Computed values

At the r2SCAN+rVV10 level, TiHf2Te6 (C2/m) shows a volume of 29.7 Å³/atom.
At the DFT-PBEsol level, In3TePS (P3m1) (remark: doubtful) shows a density of states within about 0.2 eV of the Fermi level of 0.280 states/eV per atom.